Calculated properties

- gaseous WF5(OiPr), name: pentafluoro(isopropoxo)tungsten: binary-encounter-Bethe (BEB) theory on G0W0 levels//ωB97X-D3(BJ) (remark: not checked against measurements) total electron ionization cross section at 200 eV 16.8 Å², total electron ionization cross section at 500 eV 10.7 Å², total electron ionization cross section at 1000 eV 6.74 Å²
- gaseous SiCl3(OCH2CF3), name: trichloro(2,2,2-trifluoroethoxy)silane: binary-encounter-Bethe (BEB) theory on G0W0 levels//ωB97X-D3(BJ) (remark: not checked against measurements) total electron ionization cross section at 200 eV 16.7 Å², total electron ionization cross section at 500 eV 10.2 Å², total electron ionization cross section at 1000 eV 6.30 Å²